First-principles data

formula & symmetry & system & lab value & functional & remark & result \\
\hline
zinc diarsenide & #98 & - & ZnAs2 (P21/c): band gap = 0.9 eV (298 K) & GW (G0W0 from r2SCAN) & - & calculated band gap 1.04 eV \\
In2Bi2Se5 & P-3m1 & -3% biaxial strain in the (0001) plane & - & DFT-LDA & - & strain energy 12.55 meV atom⁻¹; mean biaxial stress (tension positive) -2.544 GPa \\
SnGe₇Si₄ & #1 & - & - & DFT (PBEsol) & without LO-TO splitting & highest phonon wavenumber at q = 0 (without LO–TO splitting) 460 cm-1 \\
CaTlSbI₄Br₂ & #5 & - & - & DFT (PBEsol) & - & ΔHf -1.10 eV/atom \\
monoclinic Y2O3 & C2/m & - & Y2O3 (Ia-3): band gap = 5.6 eV (approximate value) & DD-RSH-CAM & - & calculated minimum direct energy gap 7.317 eV \\
ordered In₀.₅Al₀.₅Sb & #160 & (0001) biaxial strain, ε = -1.5% & - & B3PW91 & - & calculated minimum direct energy gap 1.410 eV \\
Ga₃P₂As & #156 & - & - & RPA@r2SCAN & doubtful: it includes the strain energy of another functional's geometry & ΔHf -0.49 eV/atom \\
K₂CdSnS₄ & #121 & - & - & r2SCAN meta-GGA & - & static εr 8.5 \\